Simulation summary

- Fe2VAl in Fm-3m: r²SCAN shear modulus 164 GPa, Young's modulus 400 GPa
- W2O5I2 in C2/m: HSE06 with spin-orbit coupling band gap with spin-orbit coupling in HSE06 0.74 eV, spin splitting at the valence edge in HSE06 0.000 meV, linear coefficient of the valence edge's spin splitting in HSE06 0.00 eV Å, share of Rashba's pattern in the valence edge's spins in HSE06 0.00 %, spin splitting at the conduction edge in HSE06 0.000 meV, linear coefficient of the conduction edge's spin splitting in HSE06 0.00 eV Å
- KFe2S3 in Cmcm: r²SCAN+rVV10 shear modulus 14 GPa, Young's modulus 35 GPa
- Ni4Co4RhS8 in F-43m: r²SCAN volume 14.6 Å³/atom
- Bi2Sn2O5 in R-3m: r²SCAN+rVV10 net magnetic moment 0.00 μB/atom
- VAu5BeSb3 in P4/mmm: r²SCAN+rVV10 (remark: the magnetic order is undecided) net magnetic moment 0.00 μB/atom
- LaAsS in Pnma: HSE calculated least direct gap 0.62 eV
- CoNiGe in P6_3/mmc, (11-20)-oriented surface: r²SCAN surface energy 1.31 J/m2
- B19 WIr in Pmma: r²SCAN net magnetic moment 0.00 μB/atom
- MnRhB in Pnma, (301)-oriented surface: r²SCAN surface energy 2.06 J/m2
- Ba2Mn3ZnGe4 in P4/nmm: r²SCAN largest atomic moment 3.95 μB, magnetisation 0.00 T, size of the spin polarisation at Fermi level 0.00 %, lead of parallel spins over the best other order -122 meV per magnetic atom
- Ti5FeSb2 in I4/mcm: r²SCAN (remark: the magnetic order is undecided) largest atomic moment 2.29 μB, magnetisation 0.21 T, size of the spin polarisation at Fermi level 17 %, lead of parallel spins over the best other order 1.7 meV per magnetic atom
- NiTaO4 in I4_1md: HSE calculated band gap 2.38 eV
- AuAs2P in I-42d, (102)-oriented surface: r²SCAN+rVV10 work function 5.10 eV
- Cs5Fe3O6 in P2_12_12_1: r²SCAN+U net magnetic moment 0.21 μB/atom
- Mo2Be6C5 in R-3m: HSE calculated band gap 0.42 eV
- MoO2Cl in Cm: r²SCAN+rVV10 bulk modulus 47 GPa
- LaYIn2 in Fm-3m: r²SCAN shear modulus 25 GPa, Young's modulus 65 GPa
- Ca5Pd3N5 in P4/mmm: r²SCAN largest atomic moment 0.55 μB, magnetisation 0.00 T, size of the spin polarisation at Fermi level 0.00 %
- SrCa2BiN3 in P2_1/m: r²SCAN largest atomic moment 0.24 μB, magnetisation 0.00 T, size of the spin polarisation at Fermi level 22 %
- CrOF in Pmn21: r²SCAN+U density 4.58 g/cm³, energy above competing phases 47 meV/atom
- TiMnRuGe in I-4m2: r²SCAN bulk modulus 169 GPa
- BiPtRhIrO6 in P2/m: r²SCAN formation energy -0.93 eV/atom
- CsRbKAuPb3Sn in Pc, (010)-oriented surface: r²SCAN+rVV10 surface energy 0.45 J/m2
- Ta3Si in Cmcm: r²SCAN formation energy -0.30 eV/atom; vs experiment: Ta3Si (P42/n): formation enthalpy = -154 kJ/mol (298 K)
- MgTaSbO6 in P321: r²SCAN+rVV10 calculated band gap 3.41 eV
- In11Sn in P6/mmm: r²SCAN density 7.18 g/cm³, cohesive energy 2.44 eV/atom, states at Fermi level 0.46 per eV per atom
- Ti3W4C5 in R-3m: HSE bulk modulus in HSE06 324 GPa, shear modulus in HSE06 163 GPa, Young's modulus in HSE06 419 GPa
- MgSe in Fm-3m: r²SCAN volume 28.3 Å³/atom
- AuGa3O6 in Pmna: r²SCAN formation energy -1.52 eV/atom
- ZnAu3GaSe4 in P2/m: r²SCAN+rVV10 density 8.22 g/cm³, energy above competing phases 58 meV/atom, cohesive energy 3.35 eV/atom, states at Fermi level 0.08 per eV per atom
- LiFe3Ni3SiP3 in P-6m2: r²SCAN density 5.96 g/cm³, cohesive energy 4.53 eV/atom, states at Fermi level 0.457 per eV per atom